{"formula": "MoSSe on MoTeS", "xc": "r2SCAN+rVV10 with HSE06 band edges", "CBO (MoSSe relative to MoTeS) [eV]": 1.04}
{"formula": "monolayer MgI2 stacked on monolayer ZrSe3", "xc": "r2SCAN+rVV10 with HSE06 band edges", "CBO (MgI2 relative to ZrSe3) [eV]": 2.06}